At the r²SCAN+rVV10 level, monoclinic Bi<sub>2</sub>Se<sub>3</sub>O<sub>10</sub>(100) on a tetragonal HfO<sub>2</sub>(100) substrate shows an ideal work of separation (W<sub>sep</sub>) of 0.99 J m-2, a shortest interatomic distance across the interface of 1.79 Å and an interface dipole potential of 1.97 eV.
According to r²SCAN+rVV10, MAX-phase Ti<sub>2</sub>AlN(0001) on a cubic BaMoO<sub>3</sub>(111) substrate has an ideal work of separation (W<sub>sep</sub>) of 3.34 J m-2, a shortest interatomic distance across the interface of 2.72 Å and a ΔΦ (Ti<sub>2</sub>AlN relative to BaMoO<sub>3</sub>) of 0.97 eV.
According to r²SCAN+rVV10, hexagonal ZrB<sub>2</sub>(11-20) on a trigonal Cs<sub>2</sub>PtC<sub>2</sub>(10-10) substrate (remark: this method failed a lab check: work of separation) has an ideal work of separation (W<sub>sep</sub>) of 0.91 J m-2.
According to r²SCAN+rVV10, I-42d ZnCN2(110) on P21/c La2SiO5(100) has an ideal work of separation (W<sub>sep</sub>) of 0.87 J m-2, a shortest interatomic distance across the interface of 1.93 Å and an interface dipole potential of 1.81 eV.